First-principles data

With PET-MAD-S 1.6 (machine-learned potential), we obtain for Zn2PH (P-6m2) (at 4 GPa) a volume per atom of 15.3 Å^3/atom.